First-principles data

(H3O)Ga(H5O2)F5·2H2O (Pc); HSE06; calculated band-gap energy 7.8 eV
RhSCl (P3m1); HSE06; calculated band-gap energy 2.4 eV